Computed values

Task: estimate the SG4 result for Y4Au3Zn (Pmm2, #25).
Answer: density of states within about 0.4 eV of the Fermi level 0.861 states/eV per atom

Q: What does r²SCAN give for a neutral H interstitial defect in Chevrel-phase KMo6S8 (simulation box of 30 atoms)?
A: The largest shift of a host atom is 0.031 Å.

Q: What does HSE06 give for a neutral H interstitial defect in Hf4O (R-3, #148) (simulation box of 30 atoms)?
A: The computed gap between filled and empty levels is 0.000 eV.

Task: estimate the PBEsol result for Hf4N5 (I4/m, #87).
Answer: density of states within about 0.4 eV of the Fermi level 0.176 states/eV per atom